{"formula": "YbHg(100) on SrMoO4(001)", "xc": "r²SCAN+rVV10", "shortest nearest-neighbour distance across the interface [Å]": 2.24, "interface dipole [eV]": -0.48}